Relaxed structures from a DFT study of SiHCl3 adsorbed on bare MgO(100)

They can include metastable forms and reference structures, such as a clean host or a free molecule. Learned potentials proposed many of the starting structures, and made any amorphous part.

A slab (Cl3HMg48O48Si), relaxed in r2SCAN+rVV10 with the first 32 atoms held:
101
Lattice="11.8655 0 0 0 11.8655 0 0 0 25" pbc="T T F"
O 1.464 1.476 5
O 4.431 1.476 5
O 7.397 1.476 5
O 10.364 1.476 5
Mg 2.948 2.96 5.04
Mg 5.915 2.96 5.04
Mg 8.881 2.96 5.04
Mg 11.847 2.96 5.04
O 1.464 4.442 5
O 4.431 4.442 5
O 7.397 4.442 5
O 10.364 4.442 5
Mg 2.948 5.926 5.04
Mg 5.915 5.926 5.04
Mg 8.881 5.926 5.04
Mg 11.847 5.926 5.04
O 1.464 7.408 5
O 4.431 7.408 5
O 7.397 7.408 5
O 10.364 7.408 5
Mg 2.948 8.892 5.04
Mg 5.915 8.892 5.04
Mg 8.881 8.892 5.04
Mg 11.847 8.892 5.04
O 1.464 10.375 5
O 4.431 10.375 5
O 7.397 10.375 5
O 10.364 10.375 5
Mg 2.948 11.859 5.04
Mg 5.915 11.859 5.04
Mg 8.881 11.859 5.04
Mg 11.847 11.859 5.04
Mg 4.427 1.472 7.017
Mg 1.471 1.478 7.147
Mg 7.396 1.471 7.141
Mg 10.366 1.476 7.115
O 8.876 2.963 7.114
O 11.849 2.959 7.115
Mg 1.459 4.448 7.122
Mg 4.426 4.441 7.141
Mg 10.366 4.445 7.119
Mg 7.407 4.452 7.118
O 2.949 5.923 7.115
O 5.918 5.921 7.115
O 8.881 5.926 7.115
O 11.841 5.93 7.108
Mg 1.461 7.408 7.118
Mg 4.431 7.411 7.115
Mg 7.4 7.411 7.119
Mg 10.364 7.409 7.113
O 2.945 8.895 7.114
O 5.914 8.894 7.115
O 8.885 8.886 7.107
O 11.844 8.889 7.112
Mg 1.457 10.368 7.121
Mg 4.432 10.381 7.146
Mg 7.403 10.369 7.122
Mg 10.364 10.372 7.118
O 8.879 11.86 7.115
O 11.85 11.855 7.114
O 2.974 0.02 7.165
O 5.886 0.024 7.168
O 2.979 2.932 7.168
O 5.887 2.932 7.157
O 1.473 1.464 9.21
O 7.393 1.494 9.216
O 10.364 1.476 9.229
Mg 5.993 3.038 9.233
Mg 8.898 2.959 9.2
Mg 11.838 2.961 9.207
O 4.449 4.438 9.216
O 10.36 4.442 9.231
O 1.431 4.479 9.192
O 7.415 4.46 9.235
Mg 2.944 5.939 9.206
Mg 5.914 5.943 9.2
Mg 8.886 5.931 9.202
Mg 11.841 5.931 9.196
O 1.464 7.41 9.229
O 4.431 7.409 9.229
O 7.397 7.405 9.23
O 10.363 7.408 9.23
Mg 2.946 8.876 9.202
Mg 5.916 8.883 9.207
Mg 8.886 8.886 9.196
Mg 11.84 8.885 9.2
O 1.435 10.345 9.221
O 7.434 10.341 9.191
O 4.419 10.383 9.21
O 10.365 10.375 9.229
Mg 8.894 11.854 9.206
Mg 11.831 11.857 9.202
Mg 2.85 3.06 9.334
Mg 2.85 11.76 9.297
Mg 6.015 11.761 9.334
O 4.468 1.514 9.87
Si 4.398 1.443 11.527
Cl 2.827 3.083 11.826
Cl 6.037 11.738 11.827
Cl 2.95 11.861 12.045
H 5.278 2.323 12.309

A slab (Cl3HMg48O48Si), relaxed in r2SCAN+rVV10 with the first 32 atoms held:
101
Lattice="11.8655 0 0 0 11.8655 0 0 0 25" pbc="T T F"
O 1.464 1.476 5
O 4.431 1.476 5
O 7.397 1.476 5
O 10.364 1.476 5
Mg 2.948 2.96 5.04
Mg 5.915 2.96 5.04
Mg 8.881 2.96 5.04
Mg 11.847 2.96 5.04
O 1.464 4.442 5
O 4.431 4.442 5
O 7.397 4.442 5
O 10.364 4.442 5
Mg 2.948 5.926 5.04
Mg 5.915 5.926 5.04
Mg 8.881 5.926 5.04
Mg 11.847 5.926 5.04
O 1.464 7.408 5
O 4.431 7.408 5
O 7.397 7.408 5
O 10.364 7.408 5
Mg 2.948 8.892 5.04
Mg 5.915 8.892 5.04
Mg 8.881 8.892 5.04
Mg 11.847 8.892 5.04
O 1.464 10.375 5
O 4.431 10.375 5
O 7.397 10.375 5
O 10.364 10.375 5
Mg 2.948 11.859 5.04
Mg 5.915 11.859 5.04
Mg 8.881 11.859 5.04
Mg 11.847 11.859 5.04
Mg 10.368 1.48 7.018
Mg 1.459 1.475 7.147
Mg 4.429 1.476 7.115
Mg 7.399 1.482 7.141
O 2.945 2.962 7.114
O 5.916 2.958 7.115
Mg 1.472 4.45 7.121
Mg 4.431 4.446 7.118
Mg 7.392 4.448 7.122
Mg 10.362 4.436 7.147
O 2.95 5.928 7.112
O 5.91 5.931 7.108
O 8.881 5.923 7.115
O 11.85 5.923 7.114
Mg 1.468 7.409 7.118
Mg 4.431 7.409 7.113
Mg 7.395 7.407 7.119
Mg 10.364 7.407 7.116
O 2.953 8.887 7.108
O 5.914 8.892 7.115
O 8.877 8.896 7.114
O 11.845 8.894 7.115
Mg 1.471 10.37 7.121
Mg 4.429 10.373 7.118
Mg 7.388 10.366 7.117
Mg 10.369 10.376 7.141
O 2.946 11.859 7.115
O 5.919 11.855 7.115
O 8.908 0.021 7.157
O 11.816 0.021 7.169
O 8.908 2.928 7.169
O 11.82 2.933 7.165
O 1.456 1.487 9.21
O 4.431 1.476 9.229
O 7.402 1.458 9.215
Mg 2.963 2.961 9.202
Mg 5.901 2.963 9.206
O 4.43 4.443 9.23
O 10.375 4.434 9.211
O 1.495 4.472 9.221
O 7.361 4.476 9.192
Mg 2.954 5.932 9.2
Mg 5.908 5.931 9.196
Mg 8.879 5.935 9.208
Mg 11.849 5.941 9.202
O 1.465 7.408 9.23
O 4.432 7.41 9.231
O 7.398 7.412 9.231
O 10.364 7.408 9.229
Mg 2.954 8.886 9.196
Mg 5.908 8.886 9.202
Mg 8.88 8.875 9.2
Mg 11.851 8.879 9.206
O 1.499 10.339 9.192
O 4.434 10.376 9.23
O 7.38 10.357 9.235
O 10.345 10.38 9.215
Mg 8.802 11.779 9.232
Mg 2.957 11.856 9.207
Mg 5.897 11.858 9.2
Mg 0.079 3.057 9.298
Mg 8.78 3.057 9.334
Mg 0.079 11.758 9.334
O 10.326 1.439 9.868
Si 10.394 1.507 11.525
Cl 8.756 3.076 11.829
Cl 0.098 11.734 11.828
Cl 11.843 2.955 12.043
H 9.512 0.624 12.302
